First-principles data

With r²SCAN, we obtain for carbon substituting for aluminum in α-Al<sub>2</sub>O<sub>3</sub> in R-3c (q = -1) a C displacement from the ideal lattice site of 0.49 Å.